Computed values

* bare W(110), surface W atom (bonded to H and 10 W, and to C of the adsorbate; level with the adsorbate-free surface's top heavy atom; one of 2 alike) beside reacted SiMe2(NMe2)2 (split into C5H15N2Si (on W) and CH3 (on W)), coverage 0.88 per nm²: r²SCAN on r²SCAN+rVV10 geometries (remark: other products may be lower) ground-state Bader charge of W 0.12 e, QTAIM charge of W in the presence of the core hole, including the hole's charge -0.46 e
* reaction cyclo[CCH2CHCHCHCHCHCH]* → CH2CCHCHCHCHCHCH* on Al-terminated θ-CuAl2(001): r²SCAN+rVV10//rev-vdW-DF2 (remark: not checked against measurements) reaction energy E_rxn, non-interacting separate adsorbates -0.93 eV
* unpassivated Si(100) p(2×2) surface with buckled dimers, reaction HfCp(NMe2)3 → Hf(C5H5)(NMe2)2* + NMe2* (dissociative adsorption), periodic surface cell, 1.18 nm²: rev-vdW-DF2//r²SCAN+rVV10 (remark: not checked against measurements) reaction energy with the separated reactants as the zero of energy, to the product -2.58 eV, energy of the product at the best site found, relative to the separated reactants -3.46 eV
* gallium monophosphide, O-for-P substitution, N_defect = 1e20 cm^-3, charge state -1, free-carrier scattering omitted: HSE06 (partly with r²SCAN force constants) + T-matrix and Boltzmann transport (remark: the same calculation in r2SCAN missed its lab check on dopants that give free carriers; the defect's scattering is probably a little low; from a small supercell, whose images affect the defect strongly) lattice thermal conductivity κL at 300 K for a boundary mean free path of 20 nm 6.00 W/m·K, lattice thermal conductivity κL at 300 K for a boundary mean free path of 100 nm 12.3 W/m·K, lattice thermal conductivity κL at 300 K for a boundary mean free path of 1000 nm 22.8 W/m·K
* elementary step MoO2Br2* + Al* → MoO2Br* + AlBr* on Mo(111): RPBE//rev-vdW-DF2 activation energy Ea (reference: reactants adsorbed separately) 0.75 eV
* CH2CHCH2/Co(0001), cell cross-section 0.85 nm^2: r²SCAN+rVV10//rev-vdW-DF2 (remark: not checked against measurements) integral formation energy per adsorbate at 1.2 nm⁻², CH4(g)/H2(g) references 1.91 eV
* wurtzite AlN with Zn on 12.5% of the cation sites and Mo on 4.17% of the cation sites, stress-free, one quasi-random Al40Zn6Mo2N48 cell: GGA-PBEsol (remark: not checked against measurements) lattice constant a 3.148 Å, lattice constant c 5.018 Å
* alpha-quartz silicon(IV) oxide, As-for-Si substitution, charge -1, atom: O with 1 Si at 1.61 Å and 1 As at 1.83 Å, 1.8 Å from the defect: r²SCAN ground-state Bader charge of O -1.42 e, defect-induced change in the Bader charge on oxygen 0.20 e
* amorphous In-Ga-Zn oxide (In:Ga:Zn = 1:2:1), O atom (bonded to 3 Ga; 3.76 Å from the defect) at interstitial H (charge -1; as a hydroxyl; nearest metals Zn at 2.4 Å, Ga at 2.5 Å, Zn at 2.6 Å, Ga at 2.7 Å and Zn at 2.7 Å): r²SCAN (remark: such values missed their lab check; a learned potential made the glass; it may ionize in a larger cell; metals trap two of the electrons, and in HSE06 such forms are almost never as stable as charge +1) ¹⁷O quadrupolar coupling constant C_Q 4.74 MHz, asymmetry parameter η of the electric field gradient tensor 0.41
* amorphous mixed oxide of indium, gallium and zinc in the atomic proportions 2:1:1, In atom (with a share of the trapped electrons; neighbours O at 2.14, 2.23, 2.23 and 2.54 Å; nearest metal Ga at 2.80 Å; 1.75 Å from the defect) at an O vacancy holding one H (charge -1; as H on metal; the missing O was bonded to 2 In and 1 Ga; nearest metals Ga at 1.5 Å, In at 1.7 Å, In at 2.3 Å, Ga at 3.8 Å and In at 3.9 Å): LAK ΔSCF on r²SCAN geometries (remark: not checked against measurements; a learned potential made the glass; metals trap two of the electrons, and in HSE06 such forms are almost never as stable as charge +1; without the cell's charged background, about 0.2 eV higher per unit of positive charge) core-electron binding energy shift ΔCEBE of In 3d from the In mean in the defect-free film -0.16 eV
* gaseous MoCl3Br⁺, doublet, cation of: bromotrichloromolybdenum: ωB97X-D3(BJ) ZPVE 0.144 eV, highest harmonic frequency 526 cm-1
* reaction Ti(C6H6)2(g) + 1/2 [AlI3]2(g) + 3/2 H2(g) → TiAl(s) + 2 C6H6(g) + 3 HI(g): RPBE//rev-vdW-DF2 (remark: this method missed its lab check, putting depositions too far uphill) ΔEel for the reaction 1.74 eV, reaction free energy ΔG(T = 200 °C, pi = 1 bar for each gas) 0.28 eV, reaction free energy ΔG(T = 300 °C, pi = 1 bar for each gas) 0.00 eV, reaction free energy ΔG(T = 400 °C, pi = 1 bar for each gas) -0.28 eV
* low-density non-crystalline InGaZnO4 (mass density 5.24 g/cm³), O atom (neighbours Zn at 1.93 Å (which has 4 O), Zn at 2.09 Å (4 O), In at 2.14 Å (5 O), In at 2.17 Å (5 O); 2.39 Å from the defect) at interstitial H (charge 0; as H on metal; nearest metals Zn at 1.7 Å, Zn at 2.3 Å, Zn at 2.9 Å, Ga at 3.1 Å and In at 3.4 Å): r²SCAN (remark: a learned potential made the glass; this form is never the stable one in HSE06) site-projected s spin magnetisation (PAW sphere) 0.005 electrons, spin-up minus spin-down p occupancy of the atom's PAW sphere 0.088 electrons
* hexagonal hafnium diboride: RPBE//rev-vdW-DF2 (remark: not checked against measurements) free energy of formation at 200 °C from harmonic phonons -0.969 eV per atom, free energy of formation at 300 °C from harmonic phonons -0.965 eV per atom, free energy of formation at 400 °C from harmonic phonons -0.961 eV per atom
* beta-gallium sesquioxide [C2/m, monoclinic], As-for-O substitution, oxygen site having 4 gallium neighbours, mean distance 2.01 Å, excess of spin-up over spin-down worth 1 μB at charge +4 and 0 μB at charge +3: HSE (remark: it has rearranged away from the named sites; one charge is never the lowest (negative U); an unsure charge correction) trap level Et − Ev (4+/3+) 1.82 eV, trap depth Ec − Et (4+/3+) 2.39 eV
* Rh [Fm-3m], free-standing 0.44 nm thick (111) film, 2 atomic layers, in a competing spin state with moments of up to 1.24 μB that sum to 2.48 μB: r²SCAN (remark: the relaxation wasn't fully converged; magnetic here, unlike the bulk, perhaps spuriously; its moments are unsure) energy per 2-atom cell relative to the spin state with moments of up to 0.06 μB summing to 0.12 μB 0.008 eV